{"compound": "Ga4AlN2As3", "space_group": "R3m", "method": "LDA", "N(E) within ~0.2 eV of EF [states/eV per atom]": 0.114}
{"compound": "trigonal In4Ga2As3Sb3", "space_group": "P3m1, No. 156", "system": "uniaxial ε_[1-100] = +1%, ε⊥ = 0", "method": "PBEsol", "energy relative to the unstrained structure [meV/atom]": 0.768, "uniaxial stress (tension positive) [GPa]": 0.828}